Simulation summary

| crystal | space group | theory | total energy with respect to the anatase phase [meV/atom] |
|---|---|---|---|
| rutile TiO<sub>2</sub> | P4<sub>2</sub>/mnm | GFN1-xTB (tight binding) | -70.06 |
| fluorite-type SiO2 | Fm-3m | non-SCC DFTB (tight binding) | 1283 |
| hafnium oxide HfO<sub>2</sub> | C2/m | PBEsol | 51.84 |